DFT results

Q: What does DFT-r2SCAN give for TaRu₃ (No. 166)?
A: The elastic stiffness constant C11 is 443 GPa, the elastic stiffness constant C12 is 254 GPa, the elastic stiffness constant C13 is 188 GPa, the elastic stiffness constant C33 is 531 GPa, the elastic stiffness constant C44 is 113 GPa and the elastic stiffness constant C14 is -12.8 GPa.

Task: estimate the DFT-r2SCAN result for AgCu₂GaS₄ (No. 31).
Answer: elastic stiffness constant C44 16.1 GPa, elastic stiffness constant C55 20.2 GPa and elastic stiffness constant C66 15.1 GPa